Computed values

Task: estimate the PBEsol ΔSCF on r2SCAN+rVV10 geometries result for a Cl atom (bonded to W; one of 2 alike) of intact adsorbed WOCl4 on (0001) face of ruthenium with 25% of its hcp hollows filled by oxygen in a 2×2 superstructure (θ = 0.99 nm⁻²) (remark: its lab check passed, but had no case like this; at best metastable, as a reacted form is lower).
Answer: EB(Cl 2p3/2) (EF = 0, calibrated to one experimental line) 198.04 eV

Task: estimate the DFT (r2SCAN) result for an O atom (bonded to 3 Ga; 3.44 Å from the defect) at interstitial H (charge -1; as a hydroxyl; nearest metals Ga at 2.4 Å, Ga at 2.4 Å, Ga at 2.9 Å, Ga at 3.3 Å and Ga at 3.4 Å) in Ga2O3 in the amorphous phase (remark: not checked against measurements; a learned potential made the glass; metals trap two of the electrons; includes a lasting rearrangement of the glass; without the cell's charged background, about 0.2 eV higher per unit of positive charge; with the core hole its sign may differ).
Answer: O 1s BE shift (initial state only) vs. mean O BE of the defect-free film -0.14 eV and initial-state chemical shift of the O 1s XPS binding energy from the same atom's defect-free value -0.53 eV

Q: What does ωB97X-D3(BJ) give for the reactant complex of the gas-phase oxidative addition Ru(tmm)(CO)2 + H2S → RuH(tmm)(SH)(CO)2 (singlet; tmm: trimethylenemethane)?
A: The entropy difference ΔS vs. free reactants (298 K, 1 bar) is -150.3 J/(mol K) and the net charge of the first reactant fragment from Hirshfeld population analysis is -0.19 e.

Q: What does r2SCAN-D4/SMD//B3LYP-D4 with no outer waters and a literature proton hydration energy give for the deprotonation of aqueous [Au(C3H4N2)(H2O)3]³⁺ to give [Au(C3H4N2)(OH)(H2O)2]²⁺ and H⁺ (ligand, in any protonation state: pyrazole) (remark: the same calculation in ωB97M-V/SMD missed its lab check; the method's mean absolute error on like measurements is 4.0 log units)?
A: The acid dissociation exponent at 25 °C is -17.2.

Task: estimate the DFT (PBEsol) result for a cluster of 4 Ru atoms on a MoTe2 monolayer (unreacted on the surface) (remark: the same calculation in r2SCAN+rVV10 missed its lab check; rests on an intact structure that is metastable against reacting with the surface; the flat form isn't level).
Answer: E(heaped or upright) − E(flat-lying) -0.49 eV

Task: estimate the r2SCAN+rVV10 result for Zr(NMe2)4 adsorbed on bare hexagonal La2O3(0001) (associative (non-dissociative) adsorption at 0.83 nm⁻²) (remark: not checked against measurements).
Answer: ΔE_ads (negative means binding) -2.70 eV

Task: estimate the RPBE//r2SCAN+rVV10 result for the reaction O-GaEt2* + O3 → O-GaEt(CH2CH2-OOOH)* (oxidant's insertion; following O-H* + GaEt3 → O-GaEt2* + C2H6; the grafted Ga is bonded to one O and one OH of the surface) on α-cristobalite SiO2(101) with 4.9 single silanols per nm² (1.63 nm² cell) (remark: not checked against measurements).
Answer: E_rxn (product vs. separated reactants) -1.38 eV and reaction energy ΔE, separated reactants → product, at the most favorable site found -1.68 eV

Task: estimate the DD-r2SCAN result for substitutional Ca on the Hf site adjacent to a H interstitial defect (Ca_Hf–H_i) in monoclinic HfO2 (P21/c) (spin magnetic moments of 0 and 1 μB in charge states +1 and 0, respectively, metastable in charge state 0) (remark: one charge is never the lowest (negative U); from an extrapolated curve; such values missed their lab check).
Answer: E(q = +1, Req of q = 0) − E(q = +1, Req of q = +1) 3.46 eV

Task: estimate the r2SCAN+rVV10 result for the reaction OH(surface) + 1/2 F2(g) → F(surface) + 1/2 O2(g) + 1/2 H2(g) on OH-terminated Si(111) (one OH per top Si) with 0.9 OH per nm² replaced by F (surface unit cell of 1.15 nm²) (remark: this method missed its lab check on metals).
Answer: mean energy change of the reaction on going from zero to this coverage -0.65 eV

Task: estimate the r2SCAN + T-matrix and Boltzmann transport result for Ti on C's site in 3C-SiC (F-43m) (charge +1, 1 unpaired electron, Ti relaxed off the site, like an interstitial beside a vacancy, no free-carrier scattering, 1e20 defects/cm³) (remark: this method missed its lab check on dopants that give free carriers; the defect's scattering is probably a little low; leaves out scattering by the defect's spin or reorientation).
Answer: mean phonon-defect scattering rate at 2 THz (force-constant perturbation only) 0.40 ns⁻¹, mean phonon-defect scattering rate at 3 THz (force-constant perturbation only) 2.4 ns⁻¹, mean phonon-defect scattering rate at 4 THz (force-constant perturbation only) 10 ns⁻¹, mean phonon-defect scattering rate at 6 THz (force-constant perturbation only) 150 ns⁻¹, mean phonon-defect scattering rate at 8 THz (force-constant perturbation only) 240 ns⁻¹ and mean phonon-defect scattering rate at 12 THz (force-constant perturbation only) 160 ns⁻¹

Q: What does HSE06 on r2SCAN geometries give for F-43m SiGe with [Zn_Si] = 1.5×10²¹ cm⁻³ (6.25% of Si sites) (atomically ordered alloy, neutral dopants on a regular lattice, r2SCAN cell of the dopant-free crystal, SOC off) (remark: not checked against measurements)?
A: The CBM-referenced L-valley energy of the dopant-free host is 0.426 eV and the doping-induced shift of the L valley relative to the conduction band edge is 0.049 eV.

Task: estimate the rev-vdW-DF2 result for the reaction Al(CH3CH(CH2)CH3)3Cl* + ZrCl3* → Al(CH3CH(CH2)CH3)2Cl* + Zr(CH3CH(CH2)CH3)Cl3* on Al-terminated D023-ZrAl3(110) (remark: this method puts whole depositions too far uphill).
Answer: ΔrE for separately adsorbed species -0.95 eV

Task: estimate the HSE06 ΔSCF on r2SCAN+rVV10 geometries result for a C atom (in C9H21O3Ti; bonded to 3 H and C; one of 6 alike) of the adsorbed product of the step O-H* + Ti(OiPr)4 → O-Ti(OiPr)3* + iPrOH on (2×1)-reconstructed Ge(100) surface with one Ge–OH and one Ge–H per dimer, all Ge–OH on the same side of the row (θ = 0.78 nm⁻²) (remark: its lab check passed, but had no case like this; the product may have lower forms).
Answer: C 1s core ionization energy (relative to the vacuum level of the surface with no adsorbate, calibrated using one experimental peak) 289.51 eV

Q: What does DFT (r2SCAN) give for O on N's site with added H near the interface of Si3N4 on the polar faces of Al0.25Ga0.75N (within Al0.25Ga0.75N at 4.1 Å from interface 1, formed by Si3N4 and the metal-polar (0001) surface of Al0.25Ga0.75N) (remark: one site in one model; the passivant doesn't stay bonded at the defect; not checked against measurements)?
A: The binding energy (positive if bound) relative to interstitial H 5.8 Å into the Al0.25Ga0.75N, Fermi level at the CBM of Al0.25Ga0.75N is 0.93 eV.

Task: estimate the transition-state theory on PBEsol result for an isolated Ta adatom at the A-type step (square microfacet) of Pd(111) (remark: the same calculation in r2SCAN+rVV10 missed its lab check on barriers; the adatom is metastable, as it's lower once it enters or rearranges the surface; the prefactor is assumed, and may be tenfold off).
Answer: exchange rate per path for step descent at 25 °C 4e+07 s⁻¹, exchange rate per path for step descent at 100 °C 3.9e+08 s⁻¹, exchange rate per path for step descent at 250 °C 5.1e+09 s⁻¹ and exchange rate per path for step descent at 400 °C 2.1e+10 s⁻¹

Task: estimate the rev-vdW-DF2 result for the elementary step Al(C2H5)2(ads) + CuCl(ads) → Al(C2H5)2Cl(ads) + Cu(ads) on η2-CuAl(001) (Al/Cu termination, axes b < c < a) (remark: this method puts whole depositions too far uphill).
Answer: ΔrE for separately adsorbed species 0.05 eV

Task: estimate the DD-PBE0 on HSE06 geometries result for Nb on Zr's site next to Sr on Zr's site in monoclinic ZrO2 (P21/c) (charge -2, spin 1/2, about C1 symmetry, nucleus: Nb with 7 O at 1.94 to 2.29 Å, part of the defect and with the most spin) (remark: transition-metal guests' couplings missed their lab check; the orbital term is left out, and may be large).
Answer: anisotropic hyperfine constant b of ⁹³Nb (A∥ = a + 2b) -98.8 MHz

Task: estimate the r2SCAN+rVV10 result for rock salt-type AlN:Be,Ti (12.5% Be, 12.5% Ti, relative to all cations) (zero pressure, one Al36Be6Ti6N48 SQS) (remark: this method missed its lab check).
Answer: energy relative to the wurtzite phase 227.6 meV per formula unit

Task: estimate the r2SCAN+rVV10//rev-vdW-DF2 result for the reaction Ir(cod)(Cp)* → Ir(cyclo[CCHCHCHCH])(cod)* + H* on Ir(211) precovered with 7.7 O per nm² (1.82 nm² cell, cod: 1,5-cyclooctadiene) (remark: the same calculation in rev-vdW-DF2 missed its lab check on clean surfaces' barriers; the barrier may be too low, as DFT didn't follow the whole path; the clean surface was searched harder than the layer; it binds differently on the clean surface; the clean surface's value is doubtful).
Answer: difference in gas-referenced transition-state energy between the covered and clean surfaces (covered − clean) 1.57 eV

Task: estimate the r2SCAN+rVV10//rev-vdW-DF2 result for the elementary step CO* -> C* + O* on the Rh(100) surface (remark: not checked against measurements).
Answer: ΔrE for separately adsorbed species 0.05 eV

Q: What does DFT (r2SCAN) give for an O atom (bonded to 2 In and 1 Ga; 2.90 Å from the defect) at interstitial H (charge -1; as H on metal; nearest metals Zn at 1.7 Å, Zn at 1.8 Å, In at 3.0 Å, Ga at 3.0 Å and In at 3.2 Å) in amorphous phase of In-Ga-Zn-O with 2:1:2 cation stoichiometry (remark: such values missed their lab check; a learned potential made the glass; usually not the lowest form at this charge)?
A: The ¹⁷O C_Q is 4.71 MHz and the asymmetry parameter η of the electric field gradient tensor is 0.33.

Q: What does B2GP-PLYP-D3(BJ)//ωB97X-D3(BJ) give for the gas-phase dissociative ionization e⁻ + MoO2(NMe2)2 → MoO2(NMe2) + NMe2⁺ (rearranged) + 2 e⁻ (remark: not checked against measurements)?
A: The thermodynamic threshold energy at 0 K is 9.28 eV.

Task: estimate the HSE06 on r2SCAN geometries result for an H atom (of a hydroxyl; nearest O at 0.968 and 2.28 Å; its O has Zn at 2.15 Å (which has 4 O), In at 2.22 Å (6 O), Zn at 2.33 Å (5 O)) at interstitial H (charge -1; as a hydroxyl; nearest metals Zn at 2.5 Å, Zn at 2.8 Å, In at 2.8 Å, In at 2.8 Å and Zn at 2.8 Å) in amorphous In-Ga-Zn oxide (In:Ga:Zn = 5:1:3) (remark: such values missed their lab check, which had only other elements; a learned potential made the glass; it may ionize in a larger cell; metals trap two of the electrons, and in HSE06 such forms are almost never as stable as charge +1; includes a lasting rearrangement of the glass).
Answer: electric quadrupole coupling constant C_Q of the ²H nucleus 0.297 MHz and asymmetry parameter η of the electric field gradient tensor 0.01

Task: estimate the HSE06 on r2SCAN geometries result for a Ga atom (bonded to 4 O; to 5 O without the defect; 3.78 Å from the defect) at interstitial H (charge -1; as a hydroxyl; nearest metals Ga at 2.3 Å, Zn at 2.5 Å, In at 2.6 Å, Ga at 3.1 Å and In at 3.1 Å) in amorphous phase of In-Ga-Zn-O with 2:3:1 cation stoichiometry (remark: such values missed their lab check; a learned potential made the glass; metals trap two of the electrons, and in HSE06 such forms are almost never as stable as charge +1; includes a lasting rearrangement of the glass).
Answer: NQCC C_Q for Ga-71 20.2 MHz

Task: estimate the TASK result for the hydrogen interstitial (H_i) in the vicinity of the Al2O3–4H-SiC(0001) interface (0.2 Å past interface 2 into amorphous Al2O3 on the 4H-SiC(000-1) C face, bonds to 1 C when charged +1, to 1 C when charged -1) (remark: one site in one model; one charge is only metastable; includes a wider rearrangement of the stack; not converged with the cell's size; the same calculation in HSE06 missed its lab check).
Answer: +1/-1 CTL referenced to the 4H-SiC VBM -0.08 eV

Task: estimate the DFT (r2SCAN) result for an O atom (bonded to 1 In and 2 Ga; 2.40 Å from the defect) at an O vacancy (charge +2; the missing O was bonded to 1 In and 2 Ga; nearest metals Ga at 2.0 Å, Ga at 2.1 Å, In at 2.2 Å, Ga at 3.3 Å and Ga at 3.5 Å) in indium gallium oxide (amorphous, 1 In per 2 Ga) (remark: such values missed their lab check; a learned potential made the glass).
Answer: ¹⁷O C_Q 6.16 MHz and asymmetry parameter η of the electric field gradient tensor 0.35

Task: estimate the HSE06 on r2SCAN geometries result for an O atom (bonded to 3 In; 2.54 Å from the defect) at an O vacancy holding two H (charge +2; as one H on metal and a hydroxyl; the missing O was bonded to 3 In and 1 Ga; nearest metals Ga at 2.0 Å, In at 2.1 Å, In at 2.2 Å, In at 2.4 Å and In at 3.6 Å) in indium gallium oxide (amorphous, 3 In per 1 Ga) (remark: such values missed their lab check; a learned potential made the glass).
Answer: ¹⁷O C_Q 5.27 MHz

Q: What does r2SCAN+rVV10 give for the band of the rock of CH3 bonded to C (mixed with the twist of CH2 bonded to C and Si; one mode per cell) at the reacting site after the step N-H* + Si(nPr)(OMe)3 → N-Si(nPr)(OMe)2* + MeOH on β-phase Si3N4 (0001) surface with areal densities of 6.0 NH2/nm² and 6.0 NH/nm² (1.5 nm² supercell) (remark: such values missed their lab check in r2SCAN+rVV10; the product may have lower forms)?
A: The harmonic wavenumber is 1235 cm⁻¹ and the harmonic wavenumber ν̃ of the deuterated analogue (D instead of H) is 1004 cm⁻¹.

Q: What does r2SCAN + harmonic transition-state theory give for a Ge dangling bond with two Ge and one Si back-bond near the SiO2/Si0.25Ge0.75(001) interface, the Si0.25Ge0.75 relaxed (0.5 Å into the Si0.25Ge0.75 from interface 2, total charge 0, reaction: Ge• + HCl → Ge-Cl + H) (remark: one path at one site in one model; a route with other bond changes is lower; only H's modes are counted; no tunnelling; not checked against measurements)?
A: The ratio of forward rate constants for H and D, kf(H)/kf(D), at 125 °C is 4.5, the ratio of forward rate constants for H and D, kf(H)/kf(D), at 400 °C is 2.5, the KIE (kH/kD) of the reverse reaction at 125 °C is 1.5 and the KIE (kH/kD) of the reverse reaction at 400 °C is 1.4.

Q: What does DFT (r2SCAN) give for Sc on Al's site in YAl3N4 (Cm) (an ordered alloy, on the 2a site with 4 N neighbours at a mean 1.95 Å)?
A: The d_min(Sc–N), q = 0 is 2.04 Å and the off-center distance of the Sc dopant, charge state 0 is 0.14 Å.

Q: What does transition-state theory on RPBE with r2SCAN+rVV10's prefactor give for an isolated hafnium adatom on TiN(111) with NH groups filling all nitrogen sites of the next growth layer (remark: the same calculation in r2SCAN+rVV10 missed its lab check on barriers; the adatom is metastable, as it's lower once it enters or rearranges the surface; it has partly or wholly broken a bond of the surface; an idealized termination)?
A: The adatom hop rate per path along the easy diffusion direction at 25 °C is 2.5e-12 s⁻¹, the adatom hop rate per path along the easy diffusion direction at 100 °C is 1.9e-07 s⁻¹, the adatom hop rate per path along the easy diffusion direction at 250 °C is 0.070 s⁻¹ and the adatom hop rate per path along the easy diffusion direction at 400 °C is 86 s⁻¹.

Q: What does DFT (r2SCAN) give for the strontium fluoride SrF2 (Fm-3m) (fluorite structure, (001)[110] shear, other stress components relaxed)?
A: The strain normal to the shear plane at 21% shear strain is 1.0 %.